First-principles data

At the r2SCAN level, the (011) surface plane of RbSr2BiO5 in Immm shows a surface energy γ of 0.67 J m-2.

According to r2SCAN, the (001) surface plane of matlockite-type TbOCl has a surface energy γ of 0.19 J m-2.

At the r2SCAN+rVV10 level, the (101) surface plane of Mg2Cd2Te3Se in C2 shows a surface energy γ of 0.44 J m-2.

At the r2SCAN level, the (001) surface of Sc4AsSe4 in I4/m shows a surface energy γ of 0.42 J m-2.

According to r2SCAN, the (001) surface plane of KBa2Bi2O7 in I4/mmm has a surface energy γ of 0.53 J m-2.

At the r2SCAN level, the (111) surface plane of LiMgCuSn in F-43m shows a surface energy γ of 0.46 J m-2.

According to r2SCAN, the (001) surface plane of CuZn2GaS4 in I-42m has a surface energy γ of 0.77 J m-2.

According to r2SCAN, the (101) surface plane of SrCaAuBi in P4/nmm has a surface energy γ of 0.50 J m-2.

According to r2SCAN, the (112) surface plane of ZnSiAs2 in P-4m2 has a surface energy γ of 0.70 J m-2.

At the r2SCAN+rVV10 level, the (013) surface plane of Cs2CdGeTe4 in Fddd shows a surface energy γ of 0.18 J m-2.

According to r2SCAN, the (150) surface plane of RaHg in Cmcm has a surface energy γ of 0.41 J m-2.

According to r2SCAN, the (20-23) surface plane of W2ReC3 in P63/mmc has a surface energy γ of 3.70 J m-2.

According to r2SCAN, the (01-11) surface plane of In2TeO6 in P321 (remark: may be polar) has a surface energy γ of 1.27 J m-2.

According to r2SCAN+rVV10, the (111) surface of SOF2 in Pmn21 has a surface energy γ of 0.18 J m-2.

At the r2SCAN+rVV10 level, the (101) surface of PbBi2Te2Se2 in Pnma (remark: perhaps lowered by a distortion) shows a surface energy γ of 0.38 J m-2.

At the r2SCAN level, the (001) surface of BaPd2Al2 in P4/nmm shows a surface energy γ of 0.85 J m-2.

According to r2SCAN, the (210) surface plane of orthorhombic PtSi in Pnma has a surface energy γ of 1.32 J m-2.

According to r2SCAN+D4, the (201) surface plane of Sb2TeS2 in Pnma has a surface energy γ of 0.20 J m-2.

According to r2SCAN, the (111) surface plane of TlBaCu4Se4 in Cmmm has a surface energy γ of 0.37 J m-2.

According to r2SCAN, the (10-10) surface plane of Cu3Sn2Sb in P63/mmc has a surface energy γ of 0.68 J m-2.

According to r2SCAN+rVV10, the (001) surface plane of Pt2Te13 in P21/m has a surface energy γ of 0.18 J m-2.

At the r2SCAN+D4 level, the (11-1) surface plane of Bi4As4O11S in Pc shows a surface energy γ of 0.55 J m-2.

At the r2SCAN+rVV10 level, the (102) surface plane of SrCu2Ge2 in I4/mmm shows a surface energy γ of 1.14 J m-2.

According to r2SCAN, the (111) surface plane of Li2Zn3GeP4 in P-42m (remark: may be polar) has a surface energy γ of 0.73 J m-2.